First-principles data

We ran r2SCAN+rVV10//rev-vdW-DF2 on the elementary step CH$_{3}$CH$_{2}$OH* → CH$_{3}$CHOH* + H* on O-covered Mo(110) with 10.7 preadsorbed O atoms per nm² (1.12 nm² cell) (remark: the same calculation in rev-vdW-DF2 missed its lab check on clean surfaces' barriers; the layer has a lower arrangement that the search missed; any barrier to entering the layer is left out) and found that its energy of the transition state relative to the gas-phase reactant is -0.07 eV. When substitutional Au on the Ga site at the As-core 90° Shockley partial in GaAs in F-43m, #216 (Burgers vector 1/6⟨112⟩, line along ⟨110⟩, glide plane (111), core structure: glide set, with the double-period reconstruction, one defect per 16.0 Å of line) is calculated with HSE06 on r2SCAN geometries (remark: the same calculation in r2SCAN missed its lab check in Si; includes the potential of a charged line, which depends on the cell), the binding energy to the dislocation (positive if they attract, Fermi level at mid-gap, charge -2 at the core and -1 in the bulk) is 1.31 eV, the binding energy to the dislocation (positive if they attract, charge -1) is 1.26 eV and the binding energy to the dislocation (positive if they attract, charge -2) is 1.32 eV. We ran HSE06 on Zn substituting for Al near the a-Al$_{2}$O$_{3}$/a-In$_{3}$GaZn$_{2}$O$_{8}$ interface (4.8 Å into the amorphous Al2O3 from interface 2, at a site bonded to 5 O) (remark: one site in one model; shallow levels aren't counted) and found that its stable charge across the gap of amorphous In3GaZn2O8 is -1 e. When O on C's site near the interface of SiO2 on the polar faces of 4H-SiC (6.2 Å into the 4H-SiC from interface 2, the C face, (000-1), of 4H-SiC against SiO2, at a site bonded to 4 Si) is calculated with r2SCAN (remark: one site in one model; the same calculation in HSE06 missed its lab check), the transition level above valence band of 4H-SiC (+2/+1) is 1.68 eV and the transition level above valence band of 4H-SiC (+1/0) is 2.05 eV. When an N atom (bonded to 4 Ga at 1.89 to 1.96 Å; 3.4 Å from the defect's centre; 1.6 Å into the GaN from the interface at the Ga face (0001) of GaN) at an N vacancy with added F (charge 0; 0.4 Å into the GaN from the interface at the Ga face (0001) of GaN) in a stack of Al$_{2}$O$_{3}$/GaN(0001) stack is calculated with r2SCAN ΔSCF on HSE06 geometries (remark: atoms' shifts narrowly missed their lab check; one small model of the interface; the glass has partly ordered), the core-level N 1s binding-energy shift (relative to the same atom without the defect) is 0.28 eV. When the band of the symmetric Si-O stretch of O bonded to C and Si (mixed with the motion of the slab's own bonds; the lower in wavenumber of 2 such; one mode per cell) at the reacting site after the step N-H* + Si(nPr)(OMe)3 → N-Si(nPr)(OMe)2* + MeOH on β-Si3N4(0001) with 6.0 NH2 and 6.0 NH per nm² (1.5 nm² cell) is calculated with rev-vdW-DF2 (remark: such values missed their lab check in r2SCAN+rVV10; the product may have lower forms; less sure, as it couples to atoms that were held), the harmonic wavenumber is 642 cm-1. We ran LDA on Ca/Ti co-substituted wurtzite GaN with cation-site fractions of 8.33% Ca and 8.33% Ti ((0001) film at 0% biaxial strain, one quasi-random Ga40Ca4Ti4N48 cell) (remark: not checked against measurements) and found that its electromechanical coupling kt² is 3.8 %. When N_O with added F near the a-SiO$_{2}$/a-InGaZnO$_{4}$ interface (3.0 Å into the amorphous InGaZnO4 from interface 1) is calculated with TASK (remark: one site in one model; a metastable level in HSE06; the glass itself may hold the carrier; includes a wider rearrangement of the stack; an unsure charge correction; its depth differs with its charge; the same calculation in HSE06 missed its lab check), the transition level above valence band of amorphous InGaZnO4 (+6/+5) is 0.68 eV and the transition level above valence band of amorphous InGaZnO4 (+2/+1) is 1.76 eV. We ran r2SCAN+rVV10 on the band of the twist of CH2 bonded to C and Si (mixed with the rock of CH3 bonded to C; the higher in wavenumber of 2 such; one mode per cell) at the reacting site after the step O-H* + O-Si(nPr)Cl2* → (O)2Si(nPr)Cl* + HCl (earlier: Si(nPr)Cl3 binds at O-H and loses Cl as HCl) on OH-terminated amorphous SiO$_{2}$ (4.1 OH nm⁻²) (1.5 nm² cell) (remark: not checked against measurements; one small patch, and a learned potential made the glass; the product may have lower forms) and found that its infrared intensity (per cell, field normal to the surface) is 0.0 km/mol. We ran rev-vdW-DF2 on the band of the rock of CH3 bonded to Si (mixed with the antisymmetric Si-C stretch of CH3 bonded to Si; the 2nd highest in wavenumber of 3 such; 2 modes per cell) at the reacting site after the step SiMe3(NMe2) → SiMe3* + NMe2* on bare Si(100), with buckled dimers (p(2×2)) (1.2 nm² cell) (remark: not checked against measurements; the product may have lower forms) and found that its infrared intensity (per cell, field normal to the surface) is 1.6 km/mol. We ran DD-PBE0 on HSE06 geometries on the Ge-N pair (Ge$_{La}$–N$_{O}$) in hexagonal La$_{2}$O$_{3}$ (charge +1, spin 1/2, on the O site with 4 La at a mean 2.39 Å, about C1 symmetry, nucleus: N with 1 Ge at 1.83 Å and 4 La at 2.61 to 3.26 Å, part of the defect and with the most spin) (remark: this charge is never the stable one) and found that its isotropic ¹⁴N hyperfine coupling a is 22.9 MHz, its axial ¹⁴N hyperfine coupling b (A∥ = a + 2b) is 36.2 MHz and its net spin on the atom (in its Voronoi cell) is 0.824 electrons. We ran ωB97M-V//ωB97X-D3(BJ) on the post-reactive complex for Nb(CH$_{3}$)$_{2}$F$_{3}$ + Al(CH$_{3}$)$_{3}$ → Nb(CH$_{3}$)$_{3}$F$_{2}$ + Al(CH$_{3}$)$_{2}$F (ligand exchange, gas phase) (singlet) (remark: not checked against measurements) and found that its enthalpy at 298 K relative to the separated reactants is -128.8 kJ/mol.